DFT results

When a surface Mo atom (bonded to 10 Mo, and to Cl of the adsorbate; level with the adsorbate-free surface's top heavy atom; one of 7 alike) beside the adsorbed product of the step TiCl3* → TiCl2* + Cl* (earlier: TiCl4 dissociates at its bond to Cl) on bare Mo(110) (coverage 0.89 per nm²) is calculated with r2SCAN on r2SCAN+rVV10 geometries (remark: the product may have lower forms), the ground-state Bader charge of Mo is 0.12 e, the net Bader charge of the core-ionized molybdenum atom, core-hole charge included is -0.30 e and the difference between the highest and lowest initial-state Mo 3d5/2 shifts of like atoms is 0.09 eV.
We ran r2SCAN on r2SCAN+rVV10 geometries on a Mo atom (in ClMoO2; bonded to 2 O and Cl, and to 2 W of the surface) of reacted MoO2Cl2 (split into ClMoO2 (on W) and Cl (on W)) on clean (110) surface of tungsten (surface coverage 0.88 nm⁻²) (remark: other products may be lower) and found that its ground-state Bader charge of Mo is 1.27 e, its net Bader charge of the core-ionized molybdenum atom, core-hole charge included is 0.88 e and its Bader electrons gained by the adsorbate upon core-hole creation (overestimates the charge transfer) is 1.18.
We ran r2SCAN+rVV10 on one Mo atom on a free-standing octahedral (1T) PtSe₂ monolayer missing one Se atom from the upper face and a nearest Se atom from the lower face (where the adatom comes to rest) and found that its net Bader charge of Mo is 0.98 e, its m_Hirshfeld(Mo) is 2.13 μB, its total magnetic moment is 2 μB and its minimum Mo–Pt separation is 2.46 Å.
We ran r2SCAN on r2SCAN+rVV10 geometries on a Mo atom (in C5MoO5; bonded to 5 C, and to Si and 2 Ni of the surface) of reacted Mo(CO)6 (split into C5MoO5 (on Ni and Si) and CO (on Ni)) on bare NiSi(010), in the setting Pnma, whose b is the shortest axis (coverage 0.89 per nm²) (remark: the thin slab distorts; the surface is metastable, as it has a lower form; other products may be lower) and found that its ground-state Bader charge of Mo is 1.24 e, its net Bader charge of the core-ionized molybdenum atom, core-hole charge included is 0.89 e and its Bader electrons gained by the adsorbate upon core-hole creation (overestimates the charge transfer) is 0.83.
We ran r²SCAN on an O–N defect pair (O(S)–N(S)) in molybdenite (MoS₂) in #194 (2H polytype, experimental lattice constants, charge state -1) and found that its Mo Bader charge (mean of 3 atoms, 1.7 Å from defect centre) is 1.50 e, its S Bader charge (mean of 4 atoms, 3.4 Å from defect centre) is -0.65 e and its S Bader charge (mean of 7 atoms, 3.5 Å from defect centre) is -0.65 e.
When an added molybdenum atom in borosilicate glass with B:Si = 4:15 (charge state q = 0, arithmetic mean over cells) is calculated with r²SCAN (remark: the glass is a bond-switching model), the Bader charge of Mo at the migration saddle point is 0.58 e, the total magnetization at the diffusion saddle point is 4 μB, the nearest-neighbour distance of Mo at the migration saddle point is 2.25 Å and the strain energy of the glass at the transition state of migration is 2.72 eV.
We ran r2SCAN on r2SCAN+rVV10 geometries on a Mo atom (in Cl4MoO; bonded to O and 4 Cl, and to O of the surface) of reacted MoOCl4 (inserted into a surface Si-O bond) on dehydrated amorphous SiO₂ with strained, exposed Si sites and 1.4 free OH/nm² (surface coverage 0.69 nm⁻²) (remark: one small patch, and a learned potential made the glass; the surface is metastable, as it has a lower form; other products may be lower) and found that its ground-state Bader charge of Mo is 2.53 e.
When a Mo atom (in Cl2MoO; bonded to O and 2 Cl, and to 2 Ru of the surface) of the adsorbed product of the step MoO2Cl2 → MoOCl2* + O* on bare Ru(0001) (coverage 0.99 per nm²) is calculated with r2SCAN on r2SCAN+rVV10 geometries (remark: the product may have lower forms), the ground-state Bader charge of Mo is 1.59 e, the net Bader charge of the core-ionized molybdenum atom, core-hole charge included is 1.16 e and the Bader electrons gained by the adsorbate upon core-hole creation (overestimates the charge transfer) is 1.24.
We ran r2SCAN on r2SCAN+rVV10 geometries on a Mo atom (bonded to 6 C) of intact adsorbed Mo(CO)6 on hydroxylated (-111) surface of monoclinic HfO₂ with 2.3 terminal and 2.3 bridging OH groups per nm² (surface coverage 0.76 nm⁻²) (remark: a bond of the surface opens) and found that its ground-state Bader charge of Mo is 1.42 e, its net Bader charge of the core-ionized molybdenum atom, core-hole charge included is 1.11 e and its Bader electrons gained by the adsorbate upon core-hole creation (overestimates the charge transfer) is 0.16.